Task: estimate the revTPSS result for anti-CdI2-type Ti2O (P-3m1) (-0.5% uniaxial strain along [0001]).
Answer: density of states within about 0.2 eV of the Fermi level 0.343 states/eV per atom and mean Fermi velocity 4.016 10⁵ m/s